Calculated properties

Pd5Be4P (R-3m); r2SCAN meta-GGA; calculated band-gap energy 0.00 eV
RaMnO3 (P6_3/mmc, hexagonal); r²SCAN+U; calculated band-gap energy 2.81 eV
Tl2SnAs2O6 (P-3m1); HSE06 hybrid DFT; calculated band-gap energy 3.39 eV
palladium(II) selenide (P6_3/mmc, hexagonal); r2SCAN meta-GGA; calculated band-gap energy 0.00 eV; vs measured: PdSe (P42/m): band gap = 0.2 eV (thermal gap)